[r2SCAN+rVV10] PtTe2I (C2/m): number of electrons in occupied 5p states per I atom = 5.3, band center ε_5p − EF of occupied I states = -1.91 eV
[r2SCAN+rVV10] C2H5Cl5GaP5 (P21/c): number of electrons in occupied 4s states per Ga atom = 0.9, centre of gravity of the occupied Ga 4s states with respect to the top of the valence band = -8.20 eV, number of electrons in occupied 4p states per Ga atom = 1.5, number of electrons in occupied 2p states per C atom = 3.4, number of electrons in occupied 3p states per P atom = 3.0, number of electrons in occupied 1s states per H atom = 0.7
[DFT-r2SCAN] MgPtTeO6 (P42nm): number of electrons in occupied 5d states per Pt atom = 7.6, centre of gravity of the occupied Pt 5d states with respect to the top of the valence band = -3.83 eV, number of electrons in occupied 5s states per Te atom = 0.7, centre of gravity of the occupied Te 5s states with respect to the top of the valence band = -10.74 eV, number of electrons in occupied 5p states per Te atom = 1.3, centre of gravity of the occupied Te 5p states with respect to the top of the valence band = -6.54 eV
[DFT-r2SCAN] CoRh3Ir4 (C2/m): number of electrons in occupied 3d states per Co atom = 7.6, band center ε_3d − EF of occupied Co states = -2.84 eV, number of electrons in occupied 4d states per Rh atom = 8.2, band center ε_4d − EF of occupied Rh states = -3.25 eV, number of electrons in occupied 5d states per Ir atom = 7.8, band center ε_5d − EF of occupied Ir states = -3.76 eV
[DFT-r2SCAN] Ru2SrO6 (P6_3/mcm, #193): number of electrons in occupied 4d states per Ru atom = 5.6, centre of gravity of the occupied Ru 4d states with respect to the top of the valence band = -4.24 eV, number of electrons in occupied 2p states per O atom = 4.9, centre of gravity of the occupied O 2p states with respect to the top of the valence band = -3.42 eV
[DFT-r2SCAN] In2SrBa4 (R-3m, #166): number of electrons in occupied 5p states per Ba atom = 6.0, band center ε_5p − EF of occupied Ba states = -14.28 eV, number of electrons in occupied 5s states per In atom = 1.7, band center ε_5s − EF of occupied In states = -4.67 eV, number of electrons in occupied 5p states per In atom = 3.6, band center ε_5p − EF of occupied In states = -0.62 eV
[DFT-r2SCAN] Al5Fe (Pmma, #51): number of electrons in occupied 3d states per Fe atom = 7.2, band center ε_3d − EF of occupied Fe states = -1.79 eV, number of electrons in occupied 3p states per Al atom = 2.1, band center ε_3p − EF of occupied Al states = -4.16 eV
[r2SCAN+rVV10] WMoTe2Se2 (P-6m2): number of electrons in occupied 5p states per Te atom = 4.1, centre of gravity of the occupied Te 5p states with respect to the top of the valence band = -3.30 eV, number of electrons in occupied 4p states per Se atom = 4.2, centre of gravity of the occupied Se 4p states with respect to the top of the valence band = -3.83 eV
[DFT-r2SCAN] RuRb2Br2F4 (P-1, #2): number of electrons in occupied 2p states per F atom = 5.6, centre of gravity of the occupied F 2p states with respect to the top of the valence band = -4.63 eV
[r2SCAN+rVV10] Os2OF8 (C2/m, #12): number of electrons in occupied 5d states per Os atom = 5.1, centre of gravity of the occupied Os 5d states with respect to the top of the valence band = -4.42 eV, number of electrons in occupied 2p states per O atom = 4.6, centre of gravity of the occupied O 2p states with respect to the top of the valence band = -5.61 eV, number of electrons in occupied 2p states per F atom = 5.5, centre of gravity of the occupied F 2p states with respect to the top of the valence band = -4.31 eV
[DFT-r2SCAN] SnCdCs2 (Cmcm, #63): number of electrons in occupied 5p states per Sn atom = 3.9, centre of gravity of the occupied Sn 5p states with respect to the top of the valence band = -0.98 eV
[r2SCAN+U] Mn2CoSr4O9 (P1, #1): number of electrons in occupied 3d states per Co atom = 7.2, centre of gravity of the occupied Co 3d states with respect to the top of the valence band = -2.76 eV, number of electrons in occupied 3d states per Mn atom = 4.8, centre of gravity of the occupied Mn 3d states with respect to the top of the valence band = -3.95 eV, number of electrons in occupied 2p states per O atom = 5.2, centre of gravity of the occupied O 2p states with respect to the top of the valence band = -2.45 eV
[DFT-r2SCAN] EuPd2S4O16 (C2/m, #12): number of electrons in occupied 5d states per Eu atom = 1.0, band center ε_5d − EF of occupied Eu states = -5.41 eV, number of electrons in occupied 4f states per Eu atom = 6.2, band center ε_4f − EF of occupied Eu states = -1.23 eV, number of electrons in occupied 4d states per Pd atom = 8.4, band center ε_4d − EF of occupied Pd states = -1.82 eV
[DFT-r2SCAN] GaAgY (C2/m, #12): number of electrons in occupied 4p states per Ga atom = 2.6, band center ε_4p − EF of occupied Ga states = -2.34 eV
[DFT-r2SCAN] AlGaCa3Si2 (Imm2, #44): number of electrons in occupied 4s states per Ga atom = 1.2, band center ε_4s − EF of occupied Ga states = -7.19 eV, number of electrons in occupied 4p states per Ga atom = 2.8, band center ε_4p − EF of occupied Ga states = -2.92 eV, number of electrons in occupied 3p states per Al atom = 2.6, band center ε_3p − EF of occupied Al states = -3.06 eV
[DFT-r2SCAN] Cd3Se2O6Cl2 (C2/m, #12): number of electrons in occupied 2p states per O atom = 5.0, centre of gravity of the occupied O 2p states with respect to the top of the valence band = -2.64 eV
[r2SCAN+U] PdNiBa2O5 (Cmc2_1, #36): number of electrons in occupied 5p states per Ba atom = 5.8, band center ε_5p − EF of occupied Ba states = -11.37 eV, number of electrons in occupied 3d states per Ni atom = 8.1, band center ε_3d − EF of occupied Ni states = -3.90 eV, number of electrons in occupied 4d states per Pd atom = 8.1, band center ε_4d − EF of occupied Pd states = -3.98 eV
[DFT-r2SCAN] Li2SrZn2Ge2 (R-3m): number of electrons in occupied 3d states per Zn atom = 10, band center ε_3d − EF of occupied Zn states = -7.53 eV, number of electrons in occupied 4s states per Ge atom = 1.6, band center ε_4s − EF of occupied Ge states = -8.51 eV, number of electrons in occupied 4p states per Ge atom = 4.3, band center ε_4p − EF of occupied Ge states = -2.20 eV
[r2SCAN+U] Ru2FeO6 (P4_2/mnm, #136): number of electrons in occupied 3d states per Fe atom = 5.6, band center ε_3d − EF of occupied Fe states = -6.66 eV, number of electrons in occupied 4d states per Ru atom = 5.7, band center ε_4d − EF of occupied Ru states = -4.05 eV, number of electrons in occupied 2p states per O atom = 4.9, band center ε_2p − EF of occupied O states = -4.32 eV
[r2SCAN+rVV10] InSiTe (R-3m, #166): number of electrons in occupied 5s states per In atom = 1.1, centre of gravity of the occupied In 5s states with respect to the top of the valence band = -6.17 eV, number of electrons in occupied 5p states per In atom = 1.8, number of electrons in occupied 3p states per Si atom = 2.8, centre of gravity of the occupied Si 3p states with respect to the top of the valence band = -3.63 eV, number of electrons in occupied 5s states per Te atom = 1.7
[DFT-r2SCAN] Y3Pt4Ga2 (C2/m): number of electrons in occupied 4p states per Ga atom = 2.3, band center ε_4p − EF of occupied Ga states = -3.16 eV
[DFT-r2SCAN] AlPt6Ni8 (P-1, #2): number of electrons in occupied 3d states per Ni atom = 8.8, band center ε_3d − EF of occupied Ni states = -2.07 eV, number of electrons in occupied 5d states per Pt atom = 9.0, band center ε_5d − EF of occupied Pt states = -3.91 eV, number of electrons in occupied 3p states per Al atom = 2.4, band center ε_3p − EF of occupied Al states = -4.79 eV
[DFT-r2SCAN] Rh3Sc7 (P6_3mc, #186): number of electrons in occupied 3d states per Sc atom = 1.8, band center ε_3d − EF of occupied Sc states = -1.82 eV, number of electrons in occupied 4d states per Rh atom = 8.5, band center ε_4d − EF of occupied Rh states = -3.01 eV
[DFT-r2SCAN] AuPt4Pu (F-43m, #216): number of electrons in occupied 6d states per Pu atom = 2.8, band center ε_6d − EF of occupied Pu states = -3.48 eV, number of electrons in occupied 5f states per Pu atom = 5.1, band center ε_5f − EF of occupied Pu states = -1.69 eV, number of electrons in occupied 5d states per Pt atom = 8.9, band center ε_5d − EF of occupied Pt states = -3.31 eV